Formula, Case, Functional, Remark, Substitution energy [eV]
beta-molybdenum disilicide, "point defect Rh_Si, substituted fraction x = 1/18", AM05, doubtful: it includes the strain energy of another functional's geometry, 1.3